Calculated properties

r2SCAN+rVV10//rev-vdW-DF2 run on SiHCl2 adsorbed on Si-terminated tetragonal MoSi2(112) precovered with 8.1 Cl per nm², 1.24 nm² cell (remark: the same calculation in rev-vdW-DF2 missed its lab check on clean surfaces; the surface itself rearranges; the layer rearranges into a lower form than its reference; the layer has a lower arrangement that the search missed; may include a further rebuilding of the surface) finished: E_f [HCl(g)/SiH₄(g)/H₂(g) reference] = -0.92 eV
r2SCAN+rVV10//rev-vdW-DF2 run on CH2 adsorbed on Si-terminated NiSi2(111) precovered with 15.6 Si per nm², 1.15 nm² cell (remark: the same calculation in rev-vdW-DF2 missed its lab check on clean surfaces; the surface itself rearranges; an adsorbed state may be short-lived) finished: reaction energy of formation from gaseous CH₄ and gaseous H₂ = 1.14 eV, ΔE_ads relative to the clean surface (positive = weaker adsorption) = 0.00 eV
RPBE//rev-vdW-DF2 run on Ir(cod)Cp adsorbed on Ir(111) precovered with 7.4 O per nm², 1.61 nm² cell, cod: 1,5-cyclooctadiene (remark: the same calculation in rev-vdW-DF2 missed its lab check on clean surfaces) finished: formation energy (against Ir(cod)Cp(g)) = 0.21 eV, ΔE_ads relative to the clean surface (positive = weaker adsorption) = -0.29 eV
HISS run on amorphous gallium zinc oxide (Ga:Zn = 5:1 in atomic ratio) with interstitial fluorine, site mean, EF set to the CBM, μ = ½E(F₂) (remark: a learned potential made the glass; not checked against measurements) finished: energy required to form the defect in charge state -1 = -4.23 eV
rev-vdW-DF2 run on Al(CH3CH(CH2)CH3)(acac) adsorbed on Al/Ru-terminated RuAl(110), acac: acetylacetonate (remark: this method missed its lab check) finished: formation energy w.r.t. Al(s) + CH₄(g) + H₂O(g) + H₂(g) = 3.64 eV
rev-vdW-DF2 run on SiH₃SiH₂SiH₂/CO-covered δ-Ni₂Si(100) (b < a < c, Ni-terminated, 5.7 CO/nm²), surface cell area 1.05 nm² (remark: this method missed its lab check on clean surfaces; the layer rearranges into a higher form than its reference, and a lower one may exist) finished: reaction energy of formation from gaseous SiH₄ and gaseous H₂ = -1.49 eV
r2SCAN+rVV10//rev-vdW-DF2 run on further O atom added to Mo(321) with an existing O coverage of 7.8 atoms nm⁻², surface cell area 1.67 nm² (remark: the same calculation in rev-vdW-DF2 missed its lab check on clean surfaces; the layer rearranges into a higher form than its reference, and a lower one may exist) finished: reaction energy of formation from gaseous H₂O and gaseous H₂ = -1.53 eV
HISS run on interstitial O near the interface of amorphous HfO2 on amorphous InGaZnO4, 3.8 Å into the amorphous HfO2 from interface 1, bonded to 3 Hf at charge +2, bonded to 1 Ga + 2 Hf + 1 In at charge -2, Fermi level at the VBM of amorphous InGaZnO4, against O2 molecules (remark: one site in one model; the defect moves or rebonds away from this site; not checked against measurements) finished: formation energy of the +1 charge state = -1.25 eV, formation energy of the 0 charge state = 0.57 eV, formation energy of the -1 charge state = 4.16 eV
r2SCAN+rVV10//rev-vdW-DF2 run on CH₂CC adsorbed on the Al-terminated NiAl(100) surface (remark: the same calculation in rev-vdW-DF2 missed its lab check) finished: reaction energy of formation from gaseous CH₄ and gaseous H₂ = 3.48 eV
HSE06 hybrid DFT run on Ge on Si's site near the interface of SiO2 on Si0.75Ge0.25(001) strained to Si, 3.0 Å into the amorphous SiO2 from interface 1, at a site bonded to 4 O, Fermi level at the VBM of Si0.75Ge0.25, against Ge and Si (remark: one site in one model; not checked against measurements) finished: formation energy of the 0 charge state = 3.75 eV
RPBE//rev-vdW-DF2 run on Al(acac)(CH3) adsorbed on Al/Cu-terminated θ-CuAl2(101), acac: acetylacetonate (remark: the same calculation in rev-vdW-DF2 missed its lab check) finished: formation energy w.r.t. Al(s) + CH₄(g) + H₂O(g) + H₂(g) = 5.37 eV
RPBE//rev-vdW-DF2 run on HCO adsorbed on Ru(10-15) precovered with 1.2 dmpd per nm², 1.69 nm² cell, dmpd: 2,4-dimethylpentadienyl (remark: the same calculation in rev-vdW-DF2 missed its lab check on clean surfaces) finished: E_f [CH₄(g)/H₂O(g)/H₂(g) reference] = 1.50 eV
HSE06 hybrid DFT run on amorphous indium titanium oxide (In:Ti = 5:1 in atomic ratio) with interstitial hydrogen, average for 3 sites where 2 In and 1 Ti surround the hydroxyl oxygen, Fermi energy at the conduction band edge, chemical potential set by ½H₂ (remark: a learned potential made the glass; not checked against measurements; single trapped electrons weren't searched, and may be lower in hybrids) finished: energy required to form the defect in charge state +1 = -0.72 eV
HISS run on amorphous gallium zinc oxide (Ga:Zn = 1:2 in atomic ratio) with interstitial oxygen, at a site where it rests at charge 0 as a peroxide ion, with O bonded to Zn at 1.96 Å, Ga at 1.98 Å, and O bonded to Ga at 1.89 Å, Zn at 2.08 Å, Fermi level at the conduction band minimum, against ½O2 (remark: a learned potential made the glass; not checked against measurements, and a related check on crystals missed; a single hole may be bound too weakly; one site in one model) finished: energy required to form the defect in charge state -1 = -0.65 eV
r2SCAN+rVV10//rev-vdW-DF2 run on SiH₂I* on CsCl-structured RuSi(110), Ru/Si-terminated, precovered with 5.1 I nm⁻², surface cell area 0.97 nm² (remark: the same calculation in rev-vdW-DF2 missed its lab check on clean surfaces) finished: E_f [SiH₄(g)/HI(g)/H₂(g) reference] = -1.49 eV, ΔE_ads relative to the clean surface (positive = weaker adsorption) = 0.93 eV
rev-vdW-DF2 run on Hf(HCl)CpNCl2 adsorbed on Hf/N-terminated HfN(100) (remark: this method missed its lab check; an adsorbate's ring lies on the surface, and has nearly left its metal; some starts fell apart, so it may be short-lived) finished: reaction energy of formation from solid hafnium and the gases CH₄, HCl, NH₃ and H₂ = -1.92 eV
rev-vdW-DF2 run on Al(CH3)I adsorbed on Al/Cu-terminated η2-CuAl(001) (axes b < c < a) (remark: this method missed its lab check) finished: formation energy w.r.t. Al(s) + CH₄(g) + HI(g) + H₂(g) = -1.55 eV
HSE06 hybrid DFT run on oxygen vacancy in 3:2:1 amorphous In-Ga-Zn oxide (In:Ga:Zn cation ratio), mean of 4 O sites each with 4 In nearest neighbours, EF = E_CBM, ½O₂ reference (remark: a learned potential made the glass; not checked against measurements) finished: energy required to form the defect in charge state +2 = 2.96 eV
r2SCAN+rVV10//rev-vdW-DF2 run on SiHCl2 adsorbed on Si-terminated TaSi2(10-12) precovered with 17.7 Ta per nm², 1.53 nm² cell (remark: the same calculation in rev-vdW-DF2 missed its lab check on clean surfaces; an adsorbed state may be short-lived; the layer has a lower arrangement that the search missed) finished: E_f [HCl(g)/SiH₄(g)/H₂(g) reference] = -4.25 eV
HSE06 hybrid DFT run on substitutional N on the O site near the interface of Al₂O₃ on GaN(0001), 1.8 Å into the amorphous Al2O3 from interface 2, the N face, (000-1), of GaN against Al2O3, at a site bonded to 3 Al, Fermi level at the VBM of GaN, against N2 molecules and O2 molecules (remark: one site in one model; not checked against measurements) finished: formation energy of the +1 charge state = 4.65 eV, formation energy of the 0 charge state = 5.19 eV
HISS run on extra O atom at an interstitial site near the amorphous HfO₂/amorphous InGa₃Zn₂O₈ interface, 5.9 Å into the amorphous InGa3Zn2O8 from interface 1, bonded to 1 Ga + 1 O + 1 Zn at charge 0, bonded to 3 Ga at charge -2, Fermi level at the VBM of amorphous InGa3Zn2O8, against O2 molecules (remark: one site in one model; not checked against measurements) finished: formation energy of the 0 charge state = 1.17 eV
r2SCAN+rVV10//rev-vdW-DF2 run on Ni(CH3CH(CH3)NCHCHNC(CH3)CH3)(iPr-dad) adsorbed on Ni/Si-terminated NiSi(010) (axes b < a < c), iPr-dad: 1,4-diisopropyl-1,4-diazabutadiene (remark: the same calculation in rev-vdW-DF2 missed its lab check; some starts fell apart, so it may be short-lived) finished: formation energy w.r.t. Ni(s) + CH₄(g) + NH₃(g) + H₂(g) = 13.53 eV
HSE06 (relaxed in HSE06) run on substitutional F at the O site in a-InGaZnO with In:Ga:Zn = 1:1:2, O site, pre-substitution d(O–In) = 2.04 Å, d(O–Zn) = 2.07 and 2.10 Å, d(O–In) = 2.17 Å, EF at Ec, μ taken as ½E(F₂) and ½E(O₂) (remark: a learned potential made the glass; not checked against measurements; one site in one model) finished: energy required to form the defect in charge state +1 = -1.18 eV
HISS run on missing C atom near the SiO₂/4H-SiC(112̄0) interface, 6.9 Å into the 4H-SiC from interface 1, at a site bonded to 4 Si, Fermi level at the VBM of 4H-SiC, against graphite (remark: one site in one model; not checked against measurements) finished: formation energy of the +2 charge state = 1.39 eV, formation energy of the +1 charge state = 3.31 eV, formation energy of the 0 charge state = 5.30 eV, formation energy of the -1 charge state = 8.52 eV, formation energy of the -2 charge state = 11.56 eV